{"formula": "Cr47C48As", "sg": "P-62m", "xc": "DFT-r2SCAN", "net moment [μB per atom]": 0.0}
{"formula": "Ba2InIrO6", "sg": "P-3m1", "xc": "DFT-r2SCAN", "remark": "the magnetic order is undecided", "net moment [μB per atom]": 0.2}
{"formula": "Ra4Co3O10", "sg": "P21/c", "xc": "DFT-r2SCAN", "net moment [μB per atom]": 0.0}
{"formula": "SmInS3", "sg": "Pmc21", "xc": "DFT-HSE06", "remark": "4f moments left out", "net moment [μB per atom]": 0.0}
{"formula": "CaHgO2", "sg": "R-3m", "xc": "DFT-r2SCAN", "net moment [μB per atom]": 0.0}
{"formula": "V16NSe15", "sg": "Cm", "xc": "DFT-r2SCAN", "remark": "the magnetic order is undecided", "net moment [μB per atom]": 0.0}
{"formula": "Hf2Zr2O", "sg": "P4/mmm", "xc": "r²SCAN+rVV10", "net moment [μB per atom]": 0.0}
{"formula": "Pd2HfGa", "sg": "P6_3/mmc", "xc": "DFT-r2SCAN", "net moment [μB per atom]": 0.0}
{"formula": "MgGe2O5", "sg": "Cmcm", "xc": "DFT-r2SCAN", "net moment [μB per atom]": 0.0}
{"formula": "Sc5SbS4", "sg": "Immm", "xc": "DFT-r2SCAN", "net moment [μB per atom]": 0.0}
{"formula": "Bi3ScNb12O36", "sg": "Cm", "xc": "r²SCANh", "net moment [μB per atom]": 0.0}
{"formula": "chalcopyrite ZnSnP2", "xc": "DFT-r2SCAN", "net moment [μB per atom]": 0.0}
{"formula": "KAg7Rh8S16", "sg": "Cm", "xc": "DFT-r2SCAN", "net moment [μB per atom]": 0.0}
{"formula": "KNbN2", "sg": "Pbca", "xc": "DFT-r2SCAN", "net moment [μB per atom]": 0.0}
{"formula": "TaP", "sg": "I4_1md", "xc": "DFT-r2SCAN", "net moment [μB per atom]": 0.0}
{"formula": "Y16VRh15", "sg": "Fm-3m", "xc": "DFT-r2SCAN", "net moment [μB per atom]": 0.0}